[r2SCAN meta-GGA] KH2PO4 (space group Fdd2), (010) surface, ending in H over O and O: filled surface states above valence top = 0.11 eV, empty surface states below conduction bottom = 0.30 eV, tensile surface stress averaged over directions = 0.2 N/m
[r²SCAN+U] tetragonal CrFMoO₄(101) slab (space group P4/nmm, No. 129), top layer half a plane of O, then half a plane of F, half a plane of O and Mo: filled surface states above valence top = 0.53 eV, empty surface states below conduction bottom = 0.43 eV, tensile surface stress averaged over directions = 0.5 N/m
[r2SCAN meta-GGA] tetragonal Al₂O₆W(110) slab (space group P4₂/mnm, No. 136), top layer O (out of 3 O), then 2 O (out of 3 O) and Al₄W₂O₆: filled surface states above valence top = 0.23 eV, tensile surface stress averaged over directions = 1.3 N/m
[r2SCAN meta-GGA] half-Heusler PtSnTh(100) slab, top layer half a plane of Pt, then ThSn: filled surface states above valence top = 0.55 eV, empty surface states below conduction bottom = 0.17 eV, tensile surface stress averaged over directions = 0.4 N/m
[r2SCAN meta-GGA] Al2Mo3O12 (space group Pbcn), (100) surface, ending in O over O and MoO: filled surface states above valence top = 0.43 eV, tensile surface stress averaged over directions = 0.9 N/m
[r2SCAN meta-GGA] monoclinic Bi₃In₅S₁₂(101̄) slab (space group C2/m, No. 12), top layer S, then S and In: filled surface states above valence top = 0.68 eV, empty surface states below conduction bottom = 0.39 eV, tensile surface stress averaged over directions = 0.2 N/m
[r2SCAN meta-GGA] cubic MgO₄Sc₂(110) slab (space group Fd3̄m, No. 227), top layer half a plane of O, then half a plane of Sc, half a plane of O and MgScO₂: filled surface states above valence top = 0.90 eV, tensile surface stress averaged over directions = -1.0 N/m
[r²SCAN+rVV10] orthorhombic Br₄KTl(101) slab (space group Pnna, No. 52), top layer Br, then Tl, Br, Br, Br and K: filled surface states above valence top = 0.34 eV, tensile surface stress averaged over directions = 0.1 N/m
[r2SCAN meta-GGA] orthorhombic ordered In₀.₅Al₀.₅N(010) slab (space group Pna2₁, No. 33), top layer N, then InAl: filled surface states above valence top = 0.21 eV, tensile surface stress averaged over directions = -0.5 N/m
[r²SCAN+U] alpha-GeMn₂O₄(100) slab, top layer Mn, then 2 O: filled surface states above valence top = 0.29 eV, tensile surface stress averaged over directions = -1.3 N/m
[r2SCAN meta-GGA] orthorhombic ClO₃SeSm(101) slab (space group Pnma, No. 62), top layer O, then Se (remark: 4f levels left out): filled surface states above valence top = 0.75 eV, tensile surface stress averaged over directions = 0.6 N/m
[r²SCAN+U] HfVO4 (space group C2/m), (010) surface, ending in HfVO4 over HfVO4: filled surface states above valence top = 0.29 eV, tensile surface stress averaged over directions = 2.0 N/m
[r2SCAN meta-GGA] clinoenstatite (MgO₃Si) (space group P2₁/c, No. 14), (110) slab, top layer 2 O, then 2 Mg: filled surface states above valence top = 0.68 eV, tensile surface stress averaged over directions = 1.2 N/m
[r²SCAN+U] rhombohedral B₂GeMnO₆(101̄4) slab (space group R3̄, No. 148), top layer O, then O and B: filled surface states above valence top = 0.63 eV, empty surface states below conduction bottom = 0.37 eV, tensile surface stress averaged over directions = 2.1 N/m
[r2SCAN meta-GGA] Ca7NbSi4O17F (space group Pc), (010) surface, ending in half a plane of O over O, 2 O (out of 3 O), half a plane of O and Si: filled surface states above valence top = 1.36 eV, tensile surface stress averaged over directions = -0.6 N/m
[r²SCAN+U] tetragonal O₆Ti₂V(100) slab (space group P4₂/mnm, No. 136), top layer 3 O, then Ti₂V: filled surface states above valence top = 0.57 eV, tensile surface stress averaged over directions = 0.2 N/m
[r²SCAN+U] Ba2FeO4 (space group P21/c), (010) surface, ending in BaO over BaO: filled surface states above valence top = 0.23 eV, tensile surface stress averaged over directions = 0.1 N/m
[r2SCAN meta-GGA] monoclinic C₂DyKO₆(001) slab (space group C2/c, No. 15), top layer O, then O and O (remark: 4f levels left out): filled surface states above valence top = 0.17 eV, tensile surface stress averaged over directions = 1.3 N/m
[r²SCAN+U] YMnAlO5 (space group Pbam), (100) surface, ending in 2 O over Y: filled surface states above valence top = 0.46 eV, tensile surface stress averaged over directions = -1.6 N/m
[r2SCAN meta-GGA] monoclinic CuO₁₁V₄(010) slab (space group Cm, No. 8), top layer CuO11V4, then CuO11V4: filled surface states above valence top = 0.41 eV, tensile surface stress averaged over directions = 0.0 N/m
[r2SCAN meta-GGA] yttrium gallium garnet (Ga₅O₁₂Y₃), (110) slab, top layer half a plane of Ga, then O: filled surface states above valence top = 1.19 eV, empty surface states below conduction bottom = 0.42 eV, tensile surface stress averaged over directions = 0.0 N/m
[r2SCAN meta-GGA] monoclinic Na₂CrO₄·4H₂O(010) slab (space group P2₁/c, No. 14), top layer OH, then H: filled surface states above valence top = 0.62 eV, empty surface states below conduction bottom = 0.12 eV, tensile surface stress averaged over directions = 0.1 N/m
[r2SCAN meta-GGA] K2Sn(NH2)6 (space group R-3), (0001) surface, ending in K over 3 H: filled surface states above valence top = 0.17 eV, tensile surface stress averaged over directions = -0.3 N/m
[r²SCAN+U] triclinic BaFe₂O₁₄P₄(001) slab (space group P1̄, No. 2), top layer O, then PO: filled surface states above valence top = 1.02 eV, empty surface states below conduction bottom = 0.15 eV, tensile surface stress averaged over directions = 1.1 N/m